DFT results

An ultrathin sheet of SnGeBi4Se8 (in-plane strain: +4%, biaxial) was studied in rev-vdW-DF2 (remark: doubtful), where its work function equals 6.0 eV.
An ultrathin sheet of TiSSe (+4% in-plane uniaxial strain perpendicular to the shortest lattice vector, other dimensions fixed) was studied in DFT-PBEsol, where its work function equals 5.4 eV.
Within DFT-HSE06, a sheet of Ge2S3Te (+0.8% biaxial strain in its plane) (remark: doubtful) is found to have a work function of 5.3 eV.